Bi1 Sn1 (P4/nmm)
functional: r²SCAN+rVV10
remark: elastically unstable
ρ: 8.77 g cm⁻³

Al2 Fe5 Zn1 (I4/mmm)
functional: r2SCAN meta-GGA
ρ: 6.67 g cm⁻³

O6 Pd2 Ru1 (P4$_2$/mnm)
functional: r2SCAN meta-GGA
ρ: 7.08 g cm⁻³

O4 Ta1 Ti1 (Cmm2)
functional: r²SCAN+U
ρ: 7.09 g cm⁻³